First-principles data

| compound | case | functional | remark | ²H QCC (C_Q) [MHz] | electric field gradient asymmetry parameter |
|---|---|---|---|---|---|
| low-density amorphous InGaZnO₄ (5.24 g/cm³) | H atom (of a hydroxyl; nearest O at 0.969 and 2.28 Å; its O has In at 2.22 Å (which has 5 O), In at 2.25 Å (6 O), In at 2.30 Å (5 O)) at interstitial H (charge +1; as a hydroxyl; nearest metals In at 2.6 Å, In at 2.7 Å, In at 2.7 Å, Zn at 2.7 Å and Zn at 3.6 Å) | HSE06 on r2SCAN geometries | such values missed their lab check, which had only other elements; a learned potential made the glass | 0.294 | 0.04 |